Computed values

Q: What does r2SCAN give for the (110) face of tetragonal Ta3Mn in P4/mmm (film 6.6 angstroms in thickness)?
A: The surface energy σ is 3.0 J/m².

Task: estimate the MACE-MPA-0 (machine-learned potential) result for the (100) face of tetragonal Ni4Zn3Ge in I4/mmm (film 5.7 angstroms in thickness).
Answer: surface energy σ 1.3 J/m²

Task: estimate the AM05 result for the Ag_{i}^0 defect in tetragonal Au5AgSi in P4/mmm (supercell size: 28 atoms).
Answer: electronic density of states near the Fermi level (within about 0.4 eV) 0.296 states/eV per atom

Q: What does HSE06 give for the Li_{Mg} defect in tetragonal Ca2MgPt4Al3 in P-4m2 (1 out of 4)?
A: The energy of substitution is 0.2 eV.

Q: What does r2SCAN give for the Al_{Si} defect (next to 2 Ge and 2 Si) in monoclinic Ge2Si in C2 (1 out of 16)?
A: The lattice constant a is 8.326 Å, the cell length b is 8.268 Å, the unit cell dimension c is 6.997 Å, the doped-site bond distance d_avg, averaged over the 4 nearest neighbours is 2.475 Å and the ΔV/V (per-atom volumes) is 0.449 %.

Task: estimate the r2SCAN result for the Be_{B} defect in tetragonal Li2AlBS4 in I-4 (1 out of 8) (remark: doubtful: the moment doesn't fit the electron count, so bands are partly filled on this k-mesh).
Answer: M_tot per cell 0.750 Bohr magnetons and maximum local spin moment 0.052 Bohr magnetons

Q: What does PBEsol give for Pb substituting for Ta in monoclinic LaTaO4 in P21/c (25% Pb)?
A: The M_tot per cell is 0.963 Bohr magnetons and the maximum local spin moment is 0.137 Bohr magnetons.

Q: What does PBEsol give for tetragonal MnCo3 in I4/mmm (remark: doubtful)?
A: The lattice constant a is 3.451 Å, the unit cell dimension c is 13.78 Å, the density ρ is 9.383 g cm⁻³, the average nearest-neighbour interatomic distance is 2.429 Å and the separation of the closest pair of atoms is 2.429 Å.

Q: What does LDA give for Mn substituting for Ti in TiO2-II in Pbcn (1 in 8)?
A: The M_tot per cell is 3 Bohr magnetons and the maximum local spin moment is 2.822 Bohr magnetons.

Task: estimate the optB86b-vdW result for the (110) face of tetragonal Sc3Pd2Cu in P4/mmm (film 9.2 angstroms in thickness).
Answer: work function 3.7 eV

Task: estimate the rev-vdW-DF2 result for the Nb_{Mo} defect in hexagonal MoWS2Te2 in P-6m2 (1 out of 4).
Answer: lattice constant a 3.324 Å, unit cell dimension c 13.42 Å, doped-site bond distance d_avg, averaged over the 6 nearest neighbours 2.751 Å and ΔV/V (per-atom volumes) 0.199 %

Task: estimate the BLYP result for the (110) face of orthorhombic Ni5Si2 in Cccm (film 10.0 angstroms in thickness).
Answer: electronic density of states near the Fermi level (within about 0.2 eV) 0.675 states/eV per atom

Task: estimate the DSH result for orthorhombic InAl2NP2 in Imm2.
Answer: calculated largest energy gap near the Fermi level 1.858 eV and calculated energy gap between occupied and unoccupied states 1.858 eV

Q: What does r2SCAN give for the V_{W}^0 defect in tetragonal InGaWO6 in P-421m (36-site supercell, all Δμ = 0 relative to the elemental phases)?
A: The defect formation energy is 17.5 eV.

Task: estimate the r2SCAN result for orthorhombic YHfIr2 in Immm.
Answer: volume 19 Å³ per atom

Task: estimate the rigid-ion Morse (force field) result for orthorhombic MgSi2O5 in Cmcm (remark: doubtful: it relaxed to a cell whose proportions differ from the given one's by over 8%).
Answer: compression modulus 151 GPa

Task: estimate the r2SCAN result for the Gd_{La} defect (18-fold site) in hexagonal La2Cu9Mn3As7 in P-6 (1 out of 4) (remark: not the ground state).
Answer: electronic density of states near the Fermi level (within about 0.4 eV) 0.241 states/eV per atom, spin polarization P close to the Fermi level -8.60 %, M_tot per cell 34.94 Bohr magnetons and maximum local spin moment 6.856 Bohr magnetons

Q: What does r2SCAN+rVV10+SOC give for the (110) surface of TiNb4Mo5 in P4/mmm (6.8 Å film) (remark: doubtful: it includes the strain energy of another functional's geometry)?
A: The surface energy σ is 3.0 J/m².

Q: What does HSE06 give for Zn4S3Te in Cm?
A: The strong optical absorption onset E_onset at 10 μm⁻¹ is 3.849 eV, the 589 nm reflectivity is 20.11 %, the RI at 589 nm is 2.626, the k (589 nm) is 0.039, the RI at 193 nm is 3.255 and the k (193 nm) is 2.067.

Q: What does PBEsol give for monoclinic Y2Ag2ZrTiS8 in C2/m (remark: doubtful: the gap is so narrow that the bands may be inverted)?
A: The average electron effective mass is 0.32 m0.

Q: What does LDA give for monoclinic Hf2Au8Zn in C2/m?
A: The electronic density of states near the Fermi level (within about 0.4 eV) is 0.320 states/eV per atom.

Task: estimate the r2SCAN result for the Sr_{Y}^0 defect in orthorhombic SrYCuS3 in Cmcm (36-site supercell, all Δμ = 0 relative to the elemental phases).
Answer: defect formation energy 2.1 eV

Q: What does MACE-MPA-0+D3(BJ) (machine-learned potential) give for the (010) surface of LuHOSe in P21/m (3.9 Å film)?
A: The surface energy σ is 0.8 J/m².

Q: What does PBEsol give for Si substituting for Al (site 2 of 2) in Zr8Al4CN3 in P-3m1 (1 in 12)?
A: The energy of substitution is -0.3 eV.

Task: estimate the SevenNet-0 (machine-learned potential) result for tetragonal ScRuNiSi2 in I-4m2 (remark: without LO-TO splitting).
Answer: highest Γ-point phonon frequency 466 cm-1

Task: estimate the SOGGA11-X result for Ag substituting for Cu in 2H-CuAlO2 in P63/mmc (1 in 8).
Answer: calculated largest energy gap near the Fermi level 5.700 eV and calculated energy gap between occupied and unoccupied states 5.700 eV

Task: estimate the LDA result for monoclinic SrPS3 in P21/c.
Answer: calculated largest energy gap near the Fermi level 3.045 eV and calculated energy gap between occupied and unoccupied states 3.045 eV

Task: estimate the HSE06 result for a (100) film of KMnF3 (about 9 Å thick) (remark: not the ground state).
Answer: calculated Eg 3.7 eV

Task: estimate the PET-OMat-S (machine-learned potential) result for orthorhombic mercury selenide (HgSe) in Pmmn.
Answer: formation energy -0.1 eV per atom
Experiment gives HgSe (F-43m) a formation enthalpy of -43.3 kJ/mol.

Q: What does PET-OMat-S (machine-learned potential) give for the Li_{Ta} defect (6-fold site) in hexagonal tantalum nitride (TaN) in P-62m (1 out of 18)?
A: The energy of substitution is 1.1 eV.

Q: What does HSE06 give for orthorhombic CsNaC2 in Pbcm?
A: The calculated largest energy gap near the Fermi level is 4.551 eV and the calculated energy gap between occupied and unoccupied states is 4.551 eV.

Task: estimate the HSE06 result for orthorhombic Co2Pt in Pnma.
Answer: electronic density of states near the Fermi level (within about 0.4 eV) 0.274 states/eV per atom